crystal	system	functional	remark	result
rupture of the Ti–N linkage of Ti(OH)3-NHTi(OH)3, a molecular model of the oxidised titanium nitride surface, by the F⁻ anion in aqueous medium	3 additional explicit waters, etchant concentration 1 mol/L, via initial coordination of the entering group to the metal	LC-ωPBE-D3(BJ)/SMD//B3LYP-D4	this method missed its lab check; the metal has fewer neighbors than in many solids, so may react far more easily than its film; the metal may hold too few waters; ωB97M-V's barriers on metals are below measured ones; forms with a further bridge, which can be much lower, were left out	Gibbs energy barrier at 25 °C (largest rise from the reactants or any minimum reached first) 24.9 kJ/mol; log10 of the Eyring rate per bond in s⁻¹ (25 °C, 1 mol/L of etchant) 8.4
Ge–O bond cleavage in GeCl2(OH)-OGeH3 (a cluster model of GeO2) by OH⁻ in aqueous solution	associative pathway, 3 additional explicit waters, etchant concentration 1 mol/L	PBE0-D3(BJ)/SMD//B3LYP-D4	this method missed its lab check	Gibbs energy barrier at 25 °C (largest rise from the reactants or any minimum reached first) 55.3 kJ/mol; log10 of the Eyring rate per bond in s⁻¹ (25 °C, 1 mol/L of etchant) 3.1
Si-N bond scission by aqueous HCl in Si(NHSiH3)2(OH)-NHSiH3 (a model cluster for Si3N4)	reactants plus 3 explicit H2O, preformed etchant complex conc. 1 M, associative mechanism	r2SCAN-D4/SMD//B3LYP-D4	this method missed its lab check; ωB97M-V's Si-N barriers are far below those from measured etch rates	Gibbs energy barrier at 25 °C (largest rise from the reactants or any minimum reached first) 52.2 kJ/mol; log10 of the Eyring rate per bond in s⁻¹ (25 °C, 1 mol/L of preassociated etchant) 3.7
Si–N bond cleavage in Si(CH3)(NH2)2-NHSiH3 (a cluster model of SiCN) by HF in aqueous solution	microsolvated by 3 extra waters, 1 mol/L etchant, associative route, not the most favorable path found	ωB97M-V/SMD//B3LYP-D4	this method missed its lab check; ωB97M-V's Si-N barriers are far below those from measured etch rates	Gibbs energy barrier at 25 °C (largest rise from the reactants or any minimum reached first) 66.3 kJ/mol
Si–O bond cleavage in SiF3-OSiF3 (a cluster model of SiO2) by HF in aqueous solution	microsolvated by 3 extra waters, 1 mol/L etchant, associative route, not the most favorable path found	LC-ωPBE-D3(BJ)/SMD//B3LYP-D4	this method missed its lab check; rough, as a constrained structure stands in for a saddle	Gibbs energy barrier at 25 °C (largest rise from the reactants or any minimum reached first) 32.0 kJ/mol
the aqueous cleavage of the Si-H bond of Si(OH)2F-H by OH⁻	3 further explicit waters, etchant at 1 mol/L, associative path	r2SCAN-D4/SMD//B3LYP-D4	this method missed its lab check	Gibbs energy barrier at 25 °C (largest rise from the reactants or any minimum reached first) 42.6 kJ/mol; log10 of the Eyring rate per bond in s⁻¹ (25 °C, 1 mol/L of etchant) 5.3
the aqueous cleavage of the Si-O bond of Si(OSi(OH)3)2F-OSi(OH)3 (a cluster model of SiO2) by HF with H3O⁺	3 further explicit waters, etchant at 1 mol/L, its parts already together, associative path	ωB97M-V/C-PCM//B3LYP-D4	this method missed its lab check	Gibbs energy barrier at 25 °C (largest rise from the reactants or any minimum reached first) 77.2 kJ/mol; log10 of the Eyring rate per bond in s⁻¹ (25 °C, 1 mol/L of preassociated etchant) -0.7
aqueous cleavage of the Si-C bond of Si(OH)3-C≡CH (a cluster model of a low-k film, as made or after a plasma) by HF2⁻	microsolvated by 3 extra waters, 1 mol/L etchant, associative route, not the most favorable path found	ωB97M-V/C-PCM//B3LYP-D4	this method missed its lab check	Gibbs energy barrier at 25 °C (largest rise from the reactants or any minimum reached first) 63.3 kJ/mol
wet-etch step in which aqueous F⁻ with NH4⁺ cleaves the Si-Si bond of Si(OH)3-SiH3 (cluster model of Si)	reactants plus 3 explicit H2O, preformed etchant complex conc. 1 M, associative mechanism, alt. to lowest path found	ωB97M-V/SMD//B3LYP-D4	this method missed its lab check	Gibbs energy barrier at 25 °C (largest rise from the reactants or any minimum reached first) 56.1 kJ/mol
cleavage of the Y-O bond in Y(OH)2(H2O)-OSi(OH)3 (a model cluster for Y silicate) by aqueous H3PO4	pathway other than the lowest located, new ligand first coordinates at the metal center, 3 additional waters treated explicitly, 1 molar etchant	PBE0-D3(BJ)/SMD//B3LYP-D4	this method missed its lab check; the metal has fewer neighbors than in many solids, so may react far more easily than its film; the metal may hold too few waters; ωB97M-V's barriers on metals are below measured ones; forms with a further bridge, which can be much lower, were left out	Gibbs energy barrier at 25 °C (largest rise from the reactants or any minimum reached first) 48.5 kJ/mol
the aqueous cleavage of the Sn-O bond of Sn(CH3)(OH)2-OSn(OH)2CH3 (a cluster model of a tin-oxo resist) by H2O2 (keeping its O-O bond)	3 further explicit waters, etchant at 1 mol/L, a path on which the metal first binds the new group	r2SCAN-D4/SMD//B3LYP-D4	this method missed its lab check; the metal has fewer neighbors than in many solids, so may react far more easily than its film; the metal may hold too few waters; ωB97M-V's barriers on metals are below measured ones; forms with a further bridge, which can be much lower, were left out	Gibbs energy barrier at 25 °C (largest rise from the reactants or any minimum reached first) 27.3 kJ/mol; log10 of the Eyring rate per bond in s⁻¹ (25 °C, 1 mol/L of etchant) 8.0
SiO2 etching in water (cluster Si(OH)2F-OSiH3, Si-O bond broken by 2 HF)	reactants plus 3 explicit H2O, preformed etchant complex conc. 1 M, associative mechanism	PBE0-D3(BJ)/SMD//B3LYP-D4	this method missed its lab check	Gibbs energy barrier at 25 °C (largest rise from the reactants or any minimum reached first) 48.7 kJ/mol; log10 of the Eyring rate per bond in s⁻¹ (25 °C, 1 mol/L of preassociated etchant) 4.3
aqueous cleavage of the Si-O bond of Si(OH)3-OCH3 (a cluster model of deposited SiO2) by acid hydrolysis with H3O⁺	associative pathway, 3 additional explicit waters, etchant concentration 1 mol/L	ωB97M-V/SMD//B3LYP-D4	this method missed its lab check; probably too high, as the hydronium must stay beside the bond	Gibbs energy barrier at 25 °C (largest rise from the reactants or any minimum reached first) 67.1 kJ/mol; log10 of the Eyring rate per bond in s⁻¹ (25 °C, 1 mol/L of etchant) 1.0; log10 of the second-order Eyring rate constant per bond in L mol⁻¹ s⁻¹ (25 °C, dilute limit) 1.0
the aqueous cleavage of the Ga-P bond of GaCl2(H2O)-PH2 (a cluster model of GaP) by water	3 further explicit waters, in pure water, hydrolysis	r2SCAN-D4/SMD//B3LYP-D4	this method missed its lab check; the metal has fewer neighbors than in many solids, so may react far more easily than its film; the metal may hold too few waters; ωB97M-V's barriers on metals are below measured ones	Gibbs energy barrier at 25 °C (largest rise from the reactants or any minimum reached first) 45.6 kJ/mol; log10 of the Eyring rate per bond in s⁻¹ (25 °C, in pure water) 4.8
Si–Br bond cleavage in SiH3-Br by HF2⁻ in aqueous solution	associative pathway, 3 additional explicit waters, etchant concentration 1 mol/L	LC-ωPBE-D3(BJ)/SMD//B3LYP-D4	this method missed its lab check; rough, as its top isn't a saddle	Gibbs energy barrier at 25 °C (largest rise from the reactants or any minimum reached first) 29.5 kJ/mol; log10 of the Eyring rate per bond in s⁻¹ (25 °C, 1 mol/L of etchant) 7.6
rupture of the Si–O bond of Si(OSiH3)2(OH)-OSiH3 (a molecular model of SiO2) by F⁻-assisted water attack in aqueous medium	associative pathway, 3 additional explicit waters, etchant concentration 1 mol/L	ωB97M-V/SMD//B3LYP-D4	this method missed its lab check	Gibbs energy barrier at 25 °C (largest rise from the reactants or any minimum reached first) 70.1 kJ/mol; log10 of the Eyring rate per bond in s⁻¹ (25 °C, 1 mol/L of etchant) 0.5; log10 of the second-order Eyring rate constant per bond in L mol⁻¹ s⁻¹ (25 °C, dilute limit) 0.5
HF2⁻-mediated Si–N bond breaking in the Si(NH2)2(OH)-NH2 cluster model of silicon nitride in water	associative pathway, 3 additional explicit waters, etchant concentration 1 mol/L	ωB97M-V/C-PCM//B3LYP-D4	this method missed its lab check; ωB97M-V's Si-N barriers are far below those from measured etch rates	Gibbs energy barrier at 25 °C (largest rise from the reactants or any minimum reached first) 48.5 kJ/mol; log10 of the Eyring rate per bond in s⁻¹ (25 °C, 1 mol/L of etchant) 4.3
HF2⁻-mediated Si–N bond breaking in the Si(NHSiH3)(NH2)2-NH2 cluster model of silicon nitride in water	associative pathway, 3 additional explicit waters, etchant concentration 1 mol/L	ωB97M-V/SMD//B3LYP-D4	this method missed its lab check; ωB97M-V's Si-N barriers are far below those from measured etch rates	Gibbs energy barrier at 25 °C (largest rise from the reactants or any minimum reached first) 27.4 kJ/mol; log10 of the Eyring rate per bond in s⁻¹ (25 °C, 1 mol/L of etchant) 8.0; log10 of the second-order Eyring rate constant per bond in L mol⁻¹ s⁻¹ (25 °C, dilute limit) 8.0
aqueous-phase scission of the silicon–oxygen bond in Si(OH)3-OSiH3 (a molecular model for SiO2) by the F⁻ ion	associative pathway, 4 additional explicit waters, etchant concentration 1 mol/L	LC-ωPBE-D3(BJ)/SMD//B3LYP-D4	this method missed its lab check	Gibbs energy barrier at 25 °C (largest rise from the reactants or any minimum reached first) 65.7 kJ/mol; log10 of the Eyring rate per bond in s⁻¹ (25 °C, 1 mol/L of etchant) 1.3
Si–C cleavage reaction of Si(OH)2F-CH2SiH3 (a cluster modeling SiC or SiCO) with HF in water	3 additional explicit water molecules, 1 M etchant, direct pathway without adduct formation	LC-ωPBE-D3(BJ)/SMD//B3LYP-D4	this method missed its lab check	Gibbs energy barrier at 25 °C (largest rise from the reactants or any minimum reached first) 155.8 kJ/mol; log10 of the Eyring rate per bond in s⁻¹ (25 °C, 1 mol/L of etchant) -14.5
hydrolysis of the Si–C bond of Si(CH3)3-CH3 (a low-k organosilicate cluster model) in aqueous solution	extra explicit H2O: 3, medium: pure water, mechanism: direct with no adduct, not the lowest path found	r2SCAN-D4/SMD//B3LYP-D4	this method missed its lab check	Gibbs energy barrier at 25 °C (largest rise from the reactants or any minimum reached first) 219.0 kJ/mol
HF2⁻-mediated Si–N bond breaking in the Si(OH)3-NH2 cluster model of silicon nitride in water	associative pathway, 3 additional explicit waters, etchant concentration 1 mol/L	r2SCAN-D4/SMD//B3LYP-D4	this method missed its lab check; ωB97M-V's Si-N barriers are far below those from measured etch rates	Gibbs energy barrier at 25 °C (largest rise from the reactants or any minimum reached first) 21.4 kJ/mol; log10 of the Eyring rate per bond in s⁻¹ (25 °C, 1 mol/L of etchant) 9.1
Si(NHSiH3)2(OH)-NHSiH3 + H2O reaction in aqueous solution (H2PO4⁻-assisted Si–N cleavage, silicon nitride cluster model)	microsolvated by 3 extra waters, 1 mol/L etchant, associative route, not the most favorable path found	ωB97M-V/SMD//B3LYP-D4	this method missed its lab check; ωB97M-V's Si-N barriers are far below those from measured etch rates	Gibbs energy barrier at 25 °C (largest rise from the reactants or any minimum reached first) 77.3 kJ/mol
Ge-S bond breaking by H2O in the water-solvated GeH2(OH)-SGeH3 cluster model of GeS2	extra explicit H2O: 3, medium: pure water, mechanism: direct with no adduct, not the lowest path found	LC-ωPBE-D3(BJ)/SMD//B3LYP-D4	this method missed its lab check	Gibbs energy barrier at 25 °C (largest rise from the reactants or any minimum reached first) 105.1 kJ/mol